r2SCAN gives Sc14ZrNb in Amm2, #38 a D(EF) of 0.87 per eV per atom.
r2SCAN predicts that MgAgZn2 in P4mm, #99 has a D(EF) of 0.22 per eV per atom.